DFT results

HISS+SOC gives BaCu2Se2 in #164 (remark: without LO-TO splitting) an ω_max(Γ) of 183 cm⁻¹. SevenNet-0 (machine-learned potential) predicts that HgZn4S5 in #82 (remark: without LO-TO splitting) has an ω_max(Γ) of 282 cm⁻¹. LC-ωPBE gives Ga4PAs2Sb in #82 (uniaxially strained by -2% along [110]) (remark: without LO-TO splitting) an ω_max(Γ) of 388 cm⁻¹. PBEsol predicts that Au2Ga2SeS3 in #8 (remark: without LO-TO splitting) has an ω_max(Γ) of 367 cm⁻¹. PBEsol predicts that AuSn2 in I4/mcm (remark: without LO-TO splitting) has an ω_max(Γ) of 139 cm⁻¹. PET-OMat-S (machine-learned potential) gives MoPd6Al in #123 (remark: without LO-TO splitting) an ω_max(Γ) of 220 cm⁻¹. HSE06 predicts that CuV2O6 in #2 (remark: without LO-TO splitting) has an ω_max(Γ) of 1041 cm⁻¹. PBEsol predicts that ZrHgSe2 in #160 (remark: without LO-TO splitting) has an ω_max(Γ) of 254 cm⁻¹. MACE-MPA-0 (machine-learned potential) gives Sr3Al2Se6 in #139 (remark: without LO-TO splitting) an ω_max(Γ) of 375 cm⁻¹. PBEsol predicts that TiAu4 in #87 (uniaxially strained by +1.5% along [100]) (remark: without LO-TO splitting) has an ω_max(Γ) of 209 cm⁻¹. PET-OMat-S (machine-learned potential) gives MgPdTe in #216 (remark: without LO-TO splitting) an ω_max(Γ) of 186 cm⁻¹. N12 gives In3Ga2P4Sb in #160 (-0.8% equibiaxial strain in (0001)) (remark: without LO-TO splitting) an ω_max(Γ) of 364 cm⁻¹. r2SCAN+rVV10 predicts that MoN2F4 in P-1 (at 1 GPa) (remark: without LO-TO splitting) has an ω_max(Γ) of 2418 cm⁻¹. PBEsol predicts that LaAuSn in #186 (+2% equibiaxial strain in (0001)) (remark: without LO-TO splitting) has an ω_max(Γ) of 144 cm⁻¹. Stillinger-Weber (force field) predicts that Hg4S3Te in #115 (remark: without LO-TO splitting) has an ω_max(Γ) of 344 cm⁻¹. r2SCAN predicts that Y5AlN6 in #65 (remark: without LO-TO splitting) has an ω_max(Γ) of 601 cm⁻¹. r2SCAN gives TiOsTe in F-43m (remark: without LO-TO splitting) an ω_max(Γ) of 232 cm⁻¹. PBEsol gives CoPdGe4 in #166 (-2% equibiaxial strain in (0001)) (remark: without LO-TO splitting) an ω_max(Γ) of 240 cm⁻¹. r2SCAN gives Si3CGe2 in #119 (remark: without LO-TO splitting) an ω_max(Γ) of 588 cm⁻¹. PBEsol predicts that SrMgSn3 in #119 (remark: without LO-TO splitting) has an ω_max(Γ) of 188 cm⁻¹. r2SCAN predicts that Nb2GaC MAX phase (+2.4% equibiaxial strain in (11-20)) (remark: without LO-TO splitting) has an ω_max(Γ) of 637 cm⁻¹. r2SCAN+D3(BJ) gives TlCl2Br in #8 (at 4.5 GPa) (remark: without LO-TO splitting) an ω_max(Γ) of 267 cm⁻¹. HSE06 predicts that PtAl7 in #10 (remark: without LO-TO splitting) has an ω_max(Γ) of 360 cm⁻¹. HSEsol gives Ag2TlPO4 in I-42m (on the lattice of Na2TlPO4) (remark: without LO-TO splitting) an ω_max(Γ) of 1010 cm⁻¹.